Calculated properties

Q: What does transition-state theory on optB88-vdW//r2SCAN+rVV10 give for (tert-butylimido)tris(dimethylamido)tantalum adsorbed on a full inhibitor layer of butanethiol (bound by BuSH → C4H9S* + ½ H2; 6.1 per nm²) on W(110) (clean surface) (slab cell with a surface area of 1.48 nm²) (remark: not checked against measurements; with estimated vibrations)?
A: The log10 of the rate constant of molecular desorption in s⁻¹ (150 °C) is 11.5.

Q: What does rev-vdW-DF2//r2SCAN+rVV10 give for an inhibitor layer of butanethiol (bound by BuSH + OH* → C4H9S* + H2O) on hydroxylated monoclinic HfO2(-111), with 2.3 terminal OH and 2.3 bridging OH per nm² (1.31 nm² cell) (remark: r2SCAN+rVV10 missed its lab check on layers' densities and losses)?
A: The reaction energy per added molecule (from 0 to 0.8 per nm²) is -0.24 eV.

Task: estimate the ωB97M-V//r2SCAN+rVV10 with a CCSD(T) cluster correction result for the reaction OH* + Si(nBu)(OH)3 → C4H11O3Si* + H2O (Si(nBu)(OH)3 = butyltrihydroxysilane) on methylated a-SiO2 (SiOCH model) with 2.8 Si-CH3 and 1.4 OH per nm² (slab cell with a surface area of 1.45 nm²) (remark: r2SCAN+rVV10 missed its lab check on barriers; one patch of a glass that a learned potential made; the slab may have a lower form).
Answer: transition-state energy (relative to the separated reactants) 0.47 eV

Q: What does r2SCAN+rVV10 give for bis(acetylacetonato)dioxomolybdenum adsorbed on a full inhibitor layer of butanethiol (bound by BuSH → C4H9S* + ½ H2; 5.6 per nm²) on bare TiN(100) slab (slab cell with a surface area of 1.78 nm²) (remark: its electronic state is in doubt; the reference layer relaxed to a lower form)?
A: The shortest distance from the molecule's O to an inhibitor's H is 2.41 Å, the height of the precursor's Mo above the undisturbed layer's top heavy atom is 2.9 Å and the net Bader charge of the adsorbed molecule is -0.01 e.